RbTl7Mn2O6 (space group C2/m)
functional: PBE+U
net magnetization: 0.00 μ_B/atom

rhombohedral B2O7SrTi2 (space group R32)
functional: r2SCAN+rVV10
net magnetization: 0.17 μ_B/atom

Na2MgMnF7 (space group Imma)
functional: PBE+U
net magnetization: 0.36 μ_B/atom

V4Co7Ge6 (space group Im-3m)
functional: DFT (r2SCAN)
net magnetization: 0.66 μ_B/atom

monoclinic CrPtS4 (chromium platinum sulfide) (space group P2/m), (100)-plane biaxial strain: +3%, cell clamped out of plane
functional: vdW-DF-cx
net magnetization: 0.42 μ_B/atom

tetragonal Ba2FeTaO6 (barium iron tantalum oxide) (space group P4/mmm), shear strain of +4.5% between the [001] and [110] directions
functional: hybrid DFT (HSE06)
net magnetization: 0.50 μ_B/atom

orthorhombic CdMnTe2 (cadmium manganese telluride) (space group Pmmm)
functional: revTPSS
net magnetization: 0.00 μ_B/atom

orthorhombic AlO6Sb2Ti (space group Pmm2), in the unit cell of Sb2TiFeO6
functional: DFT (PBEsol)
net magnetization: 0.07 μ_B/atom